formation of IrH2(CH3O)(CO)3 from IrH(CO)3 and CH3OH by gas-phase oxidative addition; r2SCAN-D4//ωB97X-D3(BJ) (remark: the same calculation in ωB97M-V missed its lab check on activation energies); enthalpy of activation at 298 K (singlet pathway, from separated reactants) 105.3 kJ mol⁻¹
the gas-phase oxidative addition CuCl + HBr → CuHBrCl; PBE0-D3(BJ)//ωB97X-D3(BJ) (remark: the same calculation in ωB97M-V missed its lab check on activation energies); H(TS) − H(separated reactants) at 298 K on the triplet (S = 1) surface 202.3 kJ mol⁻¹
gas-phase reaction WHBr4 + H2 → WH2Br3 + HBr; CCSD(T)//ωB97X-D3(BJ) (ωB97X-V for some structures) (remark: the same calculation in ωB97M-V missed its lab check on activation energies; strong spin-orbit coupling is left out; its basis overbinds saddles with such heavy atoms, so the barrier is probably too low); enthalpy of activation at 298 K (doublet pathway, from separated reactants) 80.7 kJ mol⁻¹
gas-phase ligand exchange between VOCl3 and SiH2I2 to form VOCl2I and SiH2ClI; PBE0-D3(BJ)//ωB97X-D3(BJ) (remark: not checked against measurements); enthalpy of activation at 298 K (singlet pathway, from separated reactants) 84.0 kJ mol⁻¹